Calculated properties

| compound | symmetry | system | functional | remark | result |
|---|---|---|---|---|---|
| monoclinic ZrO2 | - | F_i-N_O associate, charge -1, spin 1/2, on the O site with 3 Zr at a mean 2.09 Å, about C1 symmetry, nucleus: Zr with 6 O at 2.08 to 2.32 Å, 1 N at 2.12 Å and 1 F at 2.28 Å, 2.12 Å from the atom with the most spin | r²SCAN on HSE06 geometries | this charge is never the stable one; the sign means little, as η is near 1 | CQ(⁹¹Zr) 17.6 MHz |
| ferroelectric orthorhombic HfO2 | - | Zr_Hf, charge -1, spin 1/2, about C1 symmetry, nucleus: Zr with 7 O at 2.10 to 2.29 Å, part of the defect and with the most spin | PBEsol on HSE06 geometries | not checked against measurements; the electron may be partly the host's own | CQ(⁹¹Zr) 28.2 MHz |
| hafnium zirconium oxide HfZrO4 | Pc | W_Hf-Ga_Hf associate, polar orthorhombic phase, Hf and Zr in alternate (001) planes, charge 0, spin 1/2, about C1 symmetry, nucleus: Zr with 7 O at 2.02 to 2.32 Å, 3.46 Å from the atom with the most spin | DD-PBE0 on HSE06 geometries | not checked against measurements; the sign means little, as η is near 1 | CQ(⁹¹Zr) 25.2 MHz |
| zircon (ZrSiO4) | - | P_Si, charge -2, spin 1/2, about C1 symmetry, nucleus: Zr with 8 O at 2.10 to 2.34 Å, 3.1 Å from the atom with the most spin | PBEsol on HSE06 geometries | this charge is never the stable one | CQ(⁹¹Zr) 33.8 MHz; net unpaired spin inside the atomic Voronoi polyhedron 0.056 electrons |
| alpha-Al2O3 | R-3c | Y on Al's site next to Zr on Al's site, charge -1, spin 1, about C1 symmetry, nucleus: Zr with 6 O at 2.09 to 2.22 Å, part of the defect and with the most spin | HSE06 | not checked against measurements; the sign means little, as η is near 1 | CQ(⁹¹Zr) -27.3 MHz; EFG asymmetry (Vxx − Vyy)/Vzz 0.97 |